- SnGe5Si2 in No. 35: r²SCAN longest distance from Ge to its first shell of neighbours 2.580 Å
- CdPbGeO4 in No. 26, (100) biaxial strain, ε = +0.8%: r²SCAN longest distance from Ge to its first shell of neighbours 2.012 Å, strain normal to the (100) plane -0.512 %
- HfGeO4 in Cmmm, at 5 GPa: r²SCAN longest distance from Ge to its first shell of neighbours 1.941 Å, change in volume -1.966 %
- In2PbGeTe2 in No. 8, (001) biaxial strain, ε = +1%: rVV10 longest distance from Ge to its first shell of neighbours 2.774 Å, strain normal to the (001) plane -0.662 %